DFT results

Sn2MoSiO6 (R3) was studied in r²SCAN+rVV10, where its heat of formation equals -1.96 eV/atom. ordered Ga0.5Al0.5As0.25Sb0.75 (Cm) was studied in r²SCAN, where its heat of formation equals -0.30 eV/atom. Nb3C2 (P-3m1) was studied in HSE06, where its heat of formation equals -0.65 eV/atom. Within MACE-MPA-0+D3(BJ) (machine-learned potential), ordered Cd0.25Hg0.25Zn0.5S (Cm) is found to have a heat of formation of -0.63 eV/atom. KLi2P (Fm-3m) was studied in HSE06, where its heat of formation equals -0.44 eV/atom. Within LDA, SrSF6 (C2) (remark: doubtful: it includes the strain energy of another functional's geometry) is found to have a heat of formation of -2.64 eV/atom. ordered Ba0.5Sr0.25Ca0.25S (P2/m) was studied in LDA (remark: doubtful: it includes the strain energy of another functional's geometry), where its heat of formation equals -2.23 eV/atom. LaAuAl (C2/m) was studied in vdW-DF2 (remark: doubtful: it includes the strain energy of another functional's geometry), where its heat of formation equals -0.68 eV/atom. ZrTiZn10 (C2/m) was studied in vdW-DF3-opt1, where its heat of formation equals -0.16 eV/atom. Within r²SCAN, VMoN2 (P-3m1) (remark: doubtful: two programs disagree under PBEsol) is found to have a heat of formation of -0.88 eV/atom. Within r²SCAN, Pb3Ge4S3Se4 (R3m) is found to have a heat of formation of -0.35 eV/atom. distrontium stannate (Sr2SnO4) (Cmce) was studied in SevenNet-0 (machine-learned potential), where its heat of formation equals -2.43 eV/atom. CaLaPb6 (Fm-3m) was studied in LDA, where its heat of formation equals -0.46 eV/atom. Within rVV10, PbGe2SeTe2 (P3m1) is found to have a heat of formation of -0.25 eV/atom. Within r²SCAN, HfPt2Cu (P4/mmm) is found to have a heat of formation of -0.78 eV/atom. Within MS2, Li7P (Fm-3m) (remark: doubtful: it includes the strain energy of another functional's geometry) is found to have a heat of formation of -0.13 eV/atom.